First-principles data

Crystal, Symmetry, System, Functional, Surface energy [J/m²]
Sn4S5, I4/m, (301) facet, r2SCAN+rVV10, 0.3